Sn<sub>2</sub>ReMoTe<sub>8</sub> [P3m1] by rev-vdW-DF2 → volume 28.1 A^3/atom
AlBAs<sub>2</sub> [P-4m2] by r²SCAN → volume 18.1 A^3/atom